Simulation summary

Formula  Space group  Case  Theory  Remark  Result
CaO  P6_3/mmc  (0001) surface, 9.5 Å thick layer  r²SCAN-L  -  E_vac − E_VBM 4.4 eV
PtGe2  Pnnm  Mn substituting for Pt, 1 in 8  WC  -  electronic density of states near the Fermi level (within about 0.4 eV) 0.393 states/eV per atom; electron spin polarization in an energy window around EF -1.82 %; cell spin magnetic moment 2.442 μ_B; largest atomic spin magnetic moment 2.491 μ_B
L21 MnCo2Si  -  Nb incorporated on the Si sublattice (Nb_Si), 1 of 8 replaced  rVV10  doubtful: it includes the strain energy of another functional's geometry  substitutional energy 1.7 eV
MgLaCu2Ga2  P-3m1  (11-20) surface, 8.5 Å thick layer  HSE06 hybrid DFT  -  work function φ 3.8 eV